First-principles data

Formula, Case, Method, Remark, "Reaction energy relative to isolated adsorbed species, without coadsorbate interactions [eV]"
the reaction CCHCHCHCCHCHC* + O* → CCHCHCCCHCHC* + OH* on Pt(111), -, optB88-vdW//rev-vdW-DF2, not checked against measurements, -0.07
"elimination of the cyclopentadienyl ligand from surface-bound Al(N(CH3)2)2(cyclopentadienyl), leaving Al(N(CH3)2)2* and cyclopentadienyl* on the Al-terminated (100) face of NiAl", -, r²SCAN+rVV10//rev-vdW-DF2, "this method puts whole depositions too far uphill; an adsorbate's ring lies on the surface, and has nearly left its metal", -0.40
the reaction SiH3Cl* → SiH2Cl* + H* on Co/Si-terminated CoSi(100) precovered with 1.9 (Cp) per nm², 1.56 nm² cell, r²SCAN+rVV10//rev-vdW-DF2, not checked against measurements; it may split as it lands; the slab's lower magnetic state isn't used, -0.19
surface reaction Ta(CH3O)4(NH)(ads) + H(ads) → Ta(CH3O)3(NH)(ads) + CH3OH(ads) on N-terminated ε-TaN(10-11), -, r²SCAN+rVV10//rev-vdW-DF2, this method puts whole depositions too far uphill, 0.71